DFT results

At the HSE06 hybrid DFT level, triclinic C$_{9}$H$_{13}$NO$_{10}$ (P-1, #2) shows a theoretical band gap E$_{g}$ of 4.9 eV.